Task: estimate the PBEsol+D3(BJ) result for the monoclinic SrSeO₃(0 0 1) surface [P2₁/m] (6.2 Å film) (remark: doubtful: it includes the strain energy of another functional's geometry).
Answer: surface energy σ 0.51 J m-2

Q: What does optB88-vdW give for W at the Cu position in hexagonal intermetallic Cu₃Sn [P6₃/mmc] (1 in 18) (remark: doubtful: it includes the strain energy of another functional's geometry)?
A: The energy of substitution is 1.96 eV.

Q: What does GGA-PBEsol give for the tetragonal intermetallic TaMnPt₂(1 0 0) surface [I4/mmm] (5.8 Å film)?
A: The D(E) averaged from about 0.2 eV below to about 0.2 eV above E_F is 0.869 states/eV per atom, the degree of spin polarisation around E_F is -7.58 % and the highest spin magnetic moment among all atomic sites is 4.082 μ_B.

Task: estimate the GGA-PBEsol result for Ba3LaS4 [P2/c].
Answer: enthalpy of formation -2.16 eV/atom

Q: What does TM give for Si5C [P2/m]?
A: The D(E) averaged from about 0.4 eV below to about 0.4 eV above E_F is 0.108 states/eV per atom.

Task: estimate the DFT-LDA result for a (110) film of NbPd2 (about 9 Å thick, with Ta for the outermost Nb).
Answer: electron work function 5.09 eV

Task: estimate the rVV10 result for a neutral S-site vacancy (site 3 of 3) in rhombohedral platinum sulfide (Pt₂S₃) [R-3m] (40-atom cell) (remark: doubtful: the average over energy may be far from the value at the Fermi level itself, and can even change the other way).
Answer: D(E) averaged from about 0.4 eV below to about 0.4 eV above E_F 0.264 states/eV per atom

Task: estimate the rVV10 result for a two-dimensional (2D) nanosheet of orthorhombic gold indium telluride (AuInTe₂) [Pccm] (1 layer).
Answer: electron affinity 4.13 eV

Task: estimate the GGA-PBEsol result for As at the O position in cubic copper molybdenum oxide (Cu₆MoO₈) [Pm-3] (1 in 16).
Answer: D(E) averaged from about 0.4 eV below to about 0.4 eV above E_F 0.536 states/eV per atom, degree of spin polarisation around E_F -6.06 %, net magnetic moment of the simulation cell (spin only) 2.203 μ_B and highest spin magnetic moment among all atomic sites 0.269 μ_B

Task: estimate the GGA-PBEsol result for cubic BaPo [Fm-3m].
Answer: G_H 15.99 GPa, Young's modulus E in the Hill approximation 40.51 GPa, C11 71.46 GPa, C12 7.76 GPa, C44 9.68 GPa and Hill-averaged Poisson ratio 0.267

Q: What does GGA-PBEsol give for rhombohedral Ge₂HfTiO₆ [R3m]?
A: The theoretical direct band gap is 2.619 eV.

Task: estimate the DFT-LDA result for the tetragonal intermetallic BaCa₄Zn(1 1 0) surface [P4/mmm] (5.4 Å film).
Answer: electron work function 2.76 eV